compound & space group & functional & remark & result \\
\hline
YLuV2Se8 & I-4, no. 82 & rSCAN & - & harmonic average of the effective mass of holes over crystal directions 1.126 m₀ \\
LaAlS2 & P21/m & mTASK & doubtful & harmonic average of the effective mass of holes over crystal directions 0.811 m₀ \\
Ge4S5O3 & P1, no. 1 & HSE & - & harmonic average of the effective mass of holes over crystal directions 2.006 m₀; GH 18.78 GPa; Young's modulus (Voigt–Reuss–Hill average) 43.49 GPa; highest zone-center phonon frequency of the computed cell 855.8 cm-1; mixing energy relative to GeO2 and GeS2 in the P41212 structure 58.73 meV atom⁻¹; νH 0.158 \\
GaTaO4 & I41md & r²SCAN & - & harmonic average of the effective mass of holes over crystal directions 1.908 m₀ \\
NbRhPb & F-43m, no. 216 & LDA & - & harmonic average of the effective mass of holes over crystal directions 0.400 m₀; GH 58.44 GPa; Young's modulus (Voigt–Reuss–Hill average) 157.2 GPa; c11 248.3 GPa; c12 130.1 GPa \\
KRhSe2 & P-3m1, no. 164 & HLE17 & - & harmonic average of the effective mass of holes over crystal directions 1.809 m₀ \\
MoW3O8 & Pm-3m, no. 221 & HSE & doubtful & harmonic average of the effective mass of holes over crystal directions 0.920 m₀ \\
ZrTi2S3H3Br3 & Cm, no. 8 & rVV10 & - & harmonic average of the effective mass of holes over crystal directions 1.431 m₀; GH 24.63 GPa; Young's modulus (Voigt–Reuss–Hill average) 63.01 GPa; highest zone-center phonon frequency of the computed cell 1253 cm-1; mixing energy relative to ZrSHBr and TiSHBr in the R3m structure 11.48 meV atom⁻¹; νH 0.279 \\
B5P2As2Sb & R3m, no. 160 & GGA-PBEsol & doubtful: the gap is so narrow that the bands may be inverted & harmonic average of the effective mass of holes over crystal directions 0.298 m₀ \\
Fr2Li3I2Br3 & C2/m, no. 12 & SOGGA & - & harmonic average of the effective mass of holes over crystal directions 0.970 m₀ \\
Cu2GaBTe2Se2 & C2 & TASK & - & harmonic average of the effective mass of holes over crystal directions 0.454 m₀ \\
KLaSeTe & R3m, no. 160 & mBJ & - & harmonic average of the effective mass of holes over crystal directions 0.859 m₀ \\